Simulation summary

Formula	Space group	System	Functional	Remark	Result
SiO₂(101) (α-cristobalite, single SiOH: 4.9 nm⁻²)	-	C atom (in C4H13MoN2; bonded to 3 H and N; 1.8 Å above the adsorbate-free surface's top heavy atom; one of 2 alike) of the adsorbed product of the step O-Mo(NMe2)3* → O-MoH(NMe2)2* + MeN=CH2 (earlier: Mo(NMe2)4 binds at O-H and loses NMe2 as HNMe2), coverage = 0.61/nm2	r2SCAN on r2SCAN+rVV10 geometries	not fully relaxed in its magnetic state; the product may have lower forms	Bader atomic charge q(C) in the electronic ground state 0.36 e; Bader charge of C with the core hole (hole charge included) -0.77 e; Bader electron gain ΔN of the adsorbate in response to core ionization (overestimates the transferred charge) 0.12; peak-to-peak variation of the initial-state carbon 1s shift among like atoms 0.29 eV
bare monoclinic HfO2(001)	-	C atom (in C2H3O; bonded to O and C, and to O of the surface) of reacted acetic acid (split into C2H3O (on Hf and O) and OH (on Hf)), coverage 0.95 per nm²	r2SCAN on r2SCAN+rVV10 geometries	the surface is metastable, as it has a lower form; other products may be lower	Bader atomic charge q(C) in the electronic ground state 1.66 e
clean Si(100)-p(2×2) surface with asymmetric dimers	-	C atom (bonded to 3 H and N; one of 4 alike) of intact adsorbed SiH2(NMe2)2, coverage = 0.85/nm2	r2SCAN on r2SCAN+rVV10 geometries	partly dissociated, with a bond stretched by over 18%	Bader atomic charge q(C) in the electronic ground state 0.35 e; Bader charge of C with the core hole (hole charge included) -0.81 e; Bader electron gain ΔN of the adsorbate in response to core ionization (overestimates the transferred charge) 0.35; peak-to-peak variation of the initial-state carbon 1s shift among like atoms 0.10 eV
adsorbate-free Ir(111)	-	C atom (bonded to H and 2 C, and to Ir of the surface; C-C 1.43 to 1.48 Å, C-surface Ir 2.28 Å) of intact adsorbed CpH, coverage = 0.98/nm2	r2SCAN on r2SCAN+rVV10 geometries	-	Bader atomic charge q(C) in the electronic ground state -0.16 e; Bader charge of C with the core hole (hole charge included) -1.16 e; Bader electron gain ΔN of the adsorbate in response to core ionization (overestimates the transferred charge) 0.85
O(2×2)/Ru(0001) surface with hcp-site O at 1/4 ML coverage	-	C atom (bonded to H, 2 C and Co; one of 5 alike) of intact adsorbed CoCp(CO)2, coverage = 0.99/nm2	r2SCAN on r2SCAN+rVV10 geometries	-	Bader atomic charge q(C) in the electronic ground state -0.11 e; Bader charge of C with the core hole (hole charge included) -1.24 e; Bader electron gain ΔN of the adsorbate in response to core ionization (overestimates the transferred charge) 0.81; peak-to-peak variation of the initial-state carbon 1s shift among like atoms 0.08 eV
hydroxylated α-Al₂O₃(0001) surface with 15.3 bridging OH groups per nm²	-	C atom (bonded to 2 H, C and Ga; one of 3 alike) of intact adsorbed GaEt3, coverage = 0.73/nm2	r2SCAN on r2SCAN+rVV10 geometries	-	Bader atomic charge q(C) in the electronic ground state -0.39 e; Bader charge of C with the core hole (hole charge included) -1.18 e; Bader electron gain ΔN of the adsorbate in response to core ionization (overestimates the transferred charge) 0.10; peak-to-peak variation of the initial-state carbon 1s shift among like atoms 0.10 eV
bare NiSi(010), in the setting Pnma, whose b is the shortest axis	-	C atom (bonded to 3 H and C) of intact adsorbed EtSH, coverage 0.89 per nm²	r2SCAN on r2SCAN+rVV10 geometries	the thin slab distorts; the surface is metastable, as it has a lower form; at best metastable, as a reacted form is lower	Bader atomic charge q(C) in the electronic ground state 0.03 e
amorphous Si₃N₄ bearing 4.3 NH₂ groups and 4.3 NH groups per square nanometer	-	C atom (in C4F5; bonded to 2 C and F; C-C 1.33 to 1.43 Å, C-F 1.37 Å) of reacted hexafluorobutadiene (split into C4F5 (on N) and F (on Si)), coverage = 0.86/nm2	r2SCAN on r2SCAN+rVV10 geometries	one small patch, and a learned potential made the glass; the surface is metastable, as it has a lower form; other products may be lower	Bader atomic charge q(C) in the electronic ground state 0.76 e
Rh	Fm3̄m, no. 225	C–vacancy complex, C coordinated by 5 Rh	r²SCAN	-	partial charge on carbon from Bader analysis -0.50 e; C Bader volume 8.0 Å^3
clean NiAl(110)	-	C atom (bonded to H and 2 C; one of 5 alike) of intact adsorbed aniline, coverage = 1.08/nm2	r2SCAN on r2SCAN+rVV10 geometries	-	Bader atomic charge q(C) in the electronic ground state 0.00 e; Bader charge of C with the core hole (hole charge included) -1.27 e; Bader electron gain ΔN of the adsorbate in response to core ionization (overestimates the transferred charge) 0.68; peak-to-peak variation of the initial-state carbon 1s shift among like atoms 0.19 eV
clean RuAl(110)	-	C atom (bonded to 3 H and N; one of 4 alike) of intact adsorbed SiH2(NMe2)2, coverage = 1.00/nm2	r2SCAN on r2SCAN+rVV10 geometries	at best metastable, as a reacted form is lower	Bader atomic charge q(C) in the electronic ground state 0.30 e; Bader charge of C with the core hole (hole charge included) -0.80 e; Bader electron gain ΔN of the adsorbate in response to core ionization (overestimates the transferred charge) 0.50
half-monolayer (2×1) phase of O in triply coordinated sites on Mo(110)	-	C atom (in C4H10Ga; bonded to 2 H, C and Ga; one of 2 alike) of reacted GaEt3 (split into C4H10Ga (on O) and C2H5 (on Mo)), coverage = 0.89/nm2	r2SCAN on r2SCAN+rVV10 geometries	other products may be lower	Bader atomic charge q(C) in the electronic ground state -0.39 e; Bader charge of C with the core hole (hole charge included) -1.15 e; Bader electron gain ΔN of the adsorbate in response to core ionization (overestimates the transferred charge) 0.38
clean TiN(100)	-	C atom (bonded to 2 H and 2 C; one of 2 alike) of intact adsorbed BuNH2, coverage = 0.86/nm2	r2SCAN on r2SCAN+rVV10 geometries	the hole is probably overscreened in this small cell	Bader charge of C with the core hole (hole charge included) -1.10 e; Bader electron gain ΔN of the adsorbate in response to core ionization (overestimates the transferred charge) 0.61
bare C54-phase TiSi₂(001)	-	C atom (bonded to H, O and 2 C) of intact adsorbed iPrOH, coverage = 0.64/nm2	r2SCAN on r2SCAN+rVV10 geometries	the thin slab distorts; the surface is metastable, as it has a lower form	Bader atomic charge q(C) in the electronic ground state 0.45 e; Bader charge of C with the core hole (hole charge included) -0.61 e; Bader electron gain ΔN of the adsorbate in response to core ionization (overestimates the transferred charge) 0.44
bare Al(111)	-	C atom (bonded to H and 2 C; one of 3 alike) of intact adsorbed pyridine, coverage 0.91 per nm²	r2SCAN on r2SCAN+rVV10 geometries	-	Bader atomic charge q(C) in the electronic ground state 0.00 e; peak-to-peak variation of the initial-state carbon 1s shift among like atoms 0.29 eV
bare W(110)	-	C atom (bonded to 2 H and 2 C; C-C 1.52 to 1.53 Å) of intact adsorbed HexSH, coverage 0.88 per nm²	r2SCAN on r2SCAN+rVV10 geometries	at best metastable, as a reacted form is lower; the hole is probably overscreened in this small cell; a charge-transfer final state, so the main line may lie higher	Bader charge of C with the core hole (hole charge included) -1.06 e; Bader electron gain ΔN of the adsorbate in response to core ionization (overestimates the transferred charge) 0.51
adsorbate-free Cu(111)	-	C atom (bonded to O and 2 C, and to Cu of the surface; C-O 1.31 Å, C-C 1.40 to 1.53 Å, C-surface Cu 2.36 Å) of intact adsorbed hexafluoroacetylacetone (enol), coverage = 1.14/nm2	r2SCAN on r2SCAN+rVV10 geometries	-	Bader atomic charge q(C) in the electronic ground state 0.66 e; Bader charge of C with the core hole (hole charge included) -0.48 e; Bader electron gain ΔN of the adsorbate in response to core ionization (overestimates the transferred charge) 0.79
gaseous (tert-butylimido)tris(diethylamido)tantalum (Ta(NtBu)(NEt2)3)	-	C atom (bonded to 3 H and C; C-C 1.52 Å; one of 6 alike), free molecule	r2SCAN on r2SCAN+rVV10 geometries	-	Bader atomic charge q(C) in the electronic ground state 0.01 e; Bader charge of C with the core hole (hole charge included) -1.09 e; peak-to-peak variation of the initial-state carbon 1s shift among like atoms 0.33 eV
one carbon atom introduced into the amorphous TiSi structure	-	in one cell, at the highest saddle of the easiest endless path, with nearby atoms Si 1.87, Si 1.93, Ti 2.01, Ti 2.05, Ti 2.39 Å away	r²SCAN	a learned potential made the glass	AIM charge of C -2.28 e; est. partial vol. of C 8.1 Å^3; maximum host-atom displacement (Ti atom) 0.47 Å
amorphous InGaZnO₄ surface at a coverage of 6.9 OH per nm²	-	C atom (bonded to H, N and C; one of 2 alike) of intact adsorbed pyridine, coverage = 0.86/nm2	r2SCAN on r2SCAN+rVV10 geometries	one small patch, and a learned potential made the glass; the surface is metastable, as it has a lower form; a bond of the surface opens	Bader atomic charge q(C) in the electronic ground state 0.53 e; Bader charge of C with the core hole (hole charge included) -0.74 e; Bader electron gain ΔN of the adsorbate in response to core ionization (overestimates the transferred charge) 0.15
gaseous thiophene	-	C atom (bonded to H, C and S; one of 2 alike), isolated molecule	r2SCAN on r2SCAN+rVV10 geometries	-	Bader atomic charge q(C) in the electronic ground state -0.34 e; Bader charge of C with the core hole (hole charge included) -1.28 e
gaseous diisopropylzinc (Zn(iPr)2)	-	C atom (bonded to H, 2 C and Zn; one of 2 alike), free molecule	r2SCAN on r2SCAN+rVV10 geometries	-	Bader atomic charge q(C) in the electronic ground state -0.27 e; Bader charge of C with the core hole (hole charge included) -1.11 e
clean CoSi₂(111) surface with Si–Co–Si trilayer termination	-	C atom (bonded to 3 H and N; one of 8 alike) of intact adsorbed Zr(NMe2)4, coverage = 0.91/nm2	r2SCAN on r2SCAN+rVV10 geometries	-	Bader atomic charge q(C) in the electronic ground state 0.31 e; Bader charge of C with the core hole (hole charge included) -0.81 e; Bader electron gain ΔN of the adsorbate in response to core ionization (overestimates the transferred charge) 0.52; peak-to-peak variation of the initial-state carbon 1s shift among like atoms 0.22 eV
(OH + H)/Ge(100)-(2×1) (one pair per dimer, all OH on one side of the row)	-	C atom (in C9H24HfN3; bonded to 3 H and C; one of 3 alike) of the adsorbed product of the step O-H* + Hf(NEtMe)4 → O-Hf(NEtMe)3* + HNEtMe, coverage = 0.78/nm2	r2SCAN on r2SCAN+rVV10 geometries	the product may have lower forms	Bader atomic charge q(C) in the electronic ground state -0.06 e; Bader charge of C with the core hole (hole charge included) -1.08 e; Bader electron gain ΔN of the adsorbate in response to core ionization (overestimates the transferred charge) 0.11; peak-to-peak variation of the initial-state carbon 1s shift among like atoms 0.47 eV